Simulation summary

At the harmonic transition-state theory on optB88-vdW//rev-vdW-DF2 level, the dissociation of adsorbed H₂O₂ into 2 adsorbed OH on Rh(111) with 3.0 preadsorbed PF₃ per nm² (1.01 nm² surface supercell) (remark: the same calculation in rev-vdW-DF2 missed its lab check on clean surfaces' barriers; any barrier to entering the layer is left out) shows a log10 of the unblocked reaction probability per gas-surface encounter at 300 °C (no blocking by the layer) of 0.0.
At the harmonic transition-state theory on r²SCAN+rVV10//rev-vdW-DF2 level, the surface step Al(CH₃)₃(ads) → Al(CH₃)₂(ads) + CH₃(ads) on Al/Co-terminated CoAl(110) with a preadsorbed PF₃ coverage of 3.3 nm⁻² (0.91 nm² surface supercell) (remark: the same calculation in rev-vdW-DF2 missed its lab check on clean surfaces' barriers; the energy of spin polarization is rev-vdW-DF2's; no saddle, as the path falls straight to the products; the slab's lower magnetic state isn't used; DFT didn't follow the whole path) shows a log10 of the unblocked reaction probability per gas-surface encounter at 300 °C (no blocking by the layer) of -0.1.
According to harmonic transition-state theory on optB88-vdW//rev-vdW-DF2, the reaction Si2Cl6* → 2 SiCl3* on Si-terminated tetragonal MoSi2(112) precovered with 16.9 Si per nm² (1.24 nm² surface supercell) (remark: the same calculation in rev-vdW-DF2 missed its lab check on clean surfaces' barriers; the layer has a lower arrangement that the search missed; the surface itself rearranges; counts from the reactant's rearranged layer; a lower path, on which other bonds change too, may exist; DFT didn't follow the whole path; may be too fast, as any rise to the separated fragments isn't counted) has a common logarithm of the reaction probability per molecule striking the surface from the gas at 300 °C of -4.1.
According to harmonic transition-state theory on rev-vdW-DF2, the Ru(acac)2(CO)₂* → Ru(CH₃C(O)CHC(CH₂)O)(acac)(CO)₂* + H* step on Ru(10-15) with 5.9 CO per 100 Å² preadsorbed (1.69 nm² cell, acac: acetylacetonate) (remark: this method missed its lab check on clean surfaces' barriers; any barrier to entering the layer is left out; may be too fast, as any rise to the separated fragments isn't counted) has a log10 of the unblocked reaction probability per gas-surface encounter at 300 °C (no blocking by the layer) of 0.0.
According to harmonic transition-state theory on r²SCAN+rVV10//rev-vdW-DF2, CH₃CH(CH₃)OH* → CH₃CH(CH₃)O* + H* on Mo(110) precovered with 8.0 Cl/nm² (1.12 nm² surface supercell) (remark: the same calculation in rev-vdW-DF2 missed its lab check on clean surfaces' barriers; any barrier to entering the layer is left out; may be too fast, as any rise to the separated fragments isn't counted) has a log10 of the unblocked reaction probability per gas-surface encounter at 300 °C (no blocking by the layer) of -4.9.
According to harmonic transition-state theory on r²SCAN+rVV10//rev-vdW-DF2, the decomposition of SiH₂Cl₂* to SiHCl₂* + H* over Co/Si-terminated CoSi(100) in the presence of preadsorbed atomic chlorine (8.5 atoms/nm²) (1.17 nm² surface supercell) (remark: the same calculation in rev-vdW-DF2 missed its lab check on clean surfaces' barriers; the surface itself rearranges; the energy of spin polarization is rev-vdW-DF2's; getting through the layer probably has a higher barrier; the slab's lower magnetic state isn't used) has a log10 of the unblocked reaction probability per gas-surface encounter at 300 °C (no blocking by the layer) of -8.6.
At the harmonic transition-state theory on rev-vdW-DF2 level, the reaction Ru(C6H6)(chd)* → Ru(chd)* + C6H6* on Al-terminated RuAl(100) precovered with 22.3 Ru per nm² (1.61 nm² cell, chd: 1,3-cyclohexadiene) (remark: this method missed its lab check on clean surfaces' barriers; the saddle has no imaginary mode on a rigid slab; the program warned about an electronic state; the search may have missed a lower arrangement of the layer; an earlier saddle may be higher; may be too fast, as any rise to the separated fragments isn't counted) shows a common logarithm of the reaction probability per molecule striking the surface from the gas at 300 °C of 0.0.
According to harmonic transition-state theory on optB88-vdW//rev-vdW-DF2, HCOOH* → HCOO* + H* on EtCp-precovered Ir(211) (1.6 EtCp/nm²) (1.82 nm² surface supercell) (remark: the same calculation in rev-vdW-DF2 missed its lab check on clean surfaces' barriers; any barrier to entering the layer is left out) has a log10 of the unblocked reaction probability per gas-surface encounter at 300 °C (no blocking by the layer) of 0.0.
According to harmonic transition-state theory on r²SCAN+rVV10//rev-vdW-DF2, the reaction Si2H6* → 2 SiH3* on Si-terminated IrSi(011) (axes b < a < c) precovered with 2.5 CH2CHCH2 per nm² (1.57 nm² cell) (remark: the same calculation in rev-vdW-DF2 missed its lab check on clean surfaces' barriers; the path may rise further; any barrier to entering the layer is left out; only an estimate, as no saddle converged) has a log10 of the unblocked reaction probability per gas-surface encounter at 300 °C (no blocking by the layer) of -2.9.
At the harmonic transition-state theory on optB88-vdW//rev-vdW-DF2 level, the reaction Sc(acac)3* → Sc(acac)2* + acac* on Al/Sc-terminated Al3Sc(111) precovered with 3.4 C2H5 per nm² (2.03 nm² cell, acac: acetylacetonate) (remark: the same calculation in rev-vdW-DF2 missed its lab check on clean surfaces' barriers; DFT didn't follow the whole path; may be too fast, as any rise to the separated fragments isn't counted) shows a log10 of the unblocked reaction probability per gas-surface encounter at 300 °C (no blocking by the layer) of -0.6.
According to harmonic transition-state theory on RPBE//rev-vdW-DF2, the reaction Rh(CH2CHCH2)(CO)2* → Rh(CH2CHCH2)(CO)* + CO* on Si-terminated MnP-type RhSi(011) (axes b < a < c) precovered with 3.8 CH2CHCH2 per nm² (1.58 nm² surface supercell) (remark: the layer has a lower arrangement that the search missed; the layer rearranges into a higher form than its reference, and a lower one may exist; any barrier to entering the layer is left out; may be too fast, as any rise to the separated fragments isn't counted) has a log10 of the unblocked reaction probability per gas-surface encounter at 300 °C (no blocking by the layer) of -19.7.
At the harmonic transition-state theory on RPBE//rev-vdW-DF2 level, SiH₂I₂* → SiH₂I* + I* on Ni/Si-terminated NiSi(111) with 2.6 preadsorbed PF₃ per nm² (1.16 nm² surface supercell) (remark: the layer rearranges into a higher form than its reference, and a lower one may exist; any barrier to entering the layer is left out) shows a log10 of the unblocked reaction probability per gas-surface encounter at 300 °C (no blocking by the layer) of -15.6.